Calculated properties

According to DFT (r2SCAN), an Al dopant on a Si site (Al(Si)) (site 2 of 4) in ordered Sn0.4Ge0.2Si0.4 (P1) (1 in 12) (remark: doubtful) has a ΔE_sub of 0.26 eV.